Simulation summary

When IrV2Se6 [P-1] is calculated with r2SCAN+rVV10, the first-neighbor distance r(V–Se) is 2.39 angstrom and the first-neighbor distance r(Ir–Se) is 2.45 angstrom.

When LaMg2PtAu [I4mm] is calculated with r2SCAN, the first-neighbor distance r(Mg–Pt) is 2.71 angstrom, the first-neighbor distance r(Mg–Au) is 2.76 angstrom and the first-neighbor distance r(La–Pt) is 3.21 angstrom.